DFT results

compound & space group & method & heat of formation [eV per atom] \\
\hline
Sr$_{2}$CaSnTe$_{4}$ & P2/m & r2SCAN+rVV10 & -1.54 \\
Ti$_{2}$Ni$_{2}$SnSb & R3m & DFT (r2SCAN) & -0.58 \\
NiPdPt$_{6}$ & P4/mmm & DFT (r2SCAN) & -0.07 \\
Sr5Pd2Au2 & Cmce & DFT (r2SCAN) & -0.65 \\
HgC$_{4}$N$_{2}$H$_{4}$Br$_{2}$ & C2/m & r2SCAN+rVV10 & -0.11 \\
Sc$_{2}$Ge$_{3}$ & Immm & DFT (r2SCAN) & -0.66 \\
ZrNi$_{2}$ZnAl$_{4}$ & I4/mmm & DFT (r2SCAN) & -0.57 \\
(NH4)2SrFe(CN)6 & P21/c & r2SCAN+rVV10 & -0.25 \\
Na3Tl3NiBr8 & R-3m & r2SCAN+U+rVV10 & -1.18 \\
Hf$_{2}$Ni$_{2}$Si$_{3}$ & Cmcm & DFT (r2SCAN) & -0.76 \\
dititanium oxide (Ti$_{2}$O) & Cmcm & DFT (r2SCAN) & -1.94 \\
YNi$_{4}$Sn$_{12}$ & Im$\bar{3}$ & DFT (r2SCAN) & -0.15 \\
Hf$_{2}$MoB$_{6}$ & P6/mmm & DFT (r2SCAN) & -0.79 \\
tantalum digermanide (TaGe$_{2}$) & I4/mmm & DFT (r2SCAN) & -0.15 \\
Fe$_{2}$Co$_{2}$Al$_{7}$ & C2/m & DFT (r2SCAN) & -0.30 \\
Br$_{3}$Cl & P$\bar{1}$ & r2SCAN+rVV10 & -0.05 \\
Pd$_{2}$SnP & Pnma & DFT (r2SCAN) & -0.43 \\
Ba$_{4}$Rh & Cmce & r2SCAN+rVV10 & -0.17 \\
Ba$_{5}$Sr$_{2}$Ta$_{3}$O$_{15}$ & I4 & DFT (r2SCAN) & -3.17 \\
Hg$_{4}$SiSe$_{6}$ & Cc & r2SCAN+rVV10 & -0.32 \\
La$_{2}$Mn$_{3}$Si$_{5}$ & P$\bar{1}$ & DFT (r2SCAN) & -0.51 \\
La2Ni3CuGa4 & P-4m2 & DFT (r2SCAN) & -0.54 \\
TiSbS$_{4}$ & P2/m & r2SCAN+rVV10 & -0.84 \\
Ag$_{2}$TeSe$_{2}$S & Cmc2$_{1}$ & r2SCAN+rVV10 & -0.02 \\